DFT results

Formula  Space group  Theory  Lowest zone-center optical phonon frequency (negative if imaginary) [cm-1]
Fe4Pd4Ni  I4/mmm  PBEsol  103.9
ordered In0.4Ga0.6P0.2As0.8  Imm2  PBEsol  49.00
Sr3PtGa3Ge2  P-62m  MACE-MPA-0 (machine-learned potential)  54.21
Pd2AuAgSn4  P-3m1  PBEsol  51.97